Computed values

crystal, symmetry, functional, remark, magnetic moment [μB/atom]
trigonal Fe8WMoTi2, "P3m1, no. 156", optB88-vdW, doubtful, 0.15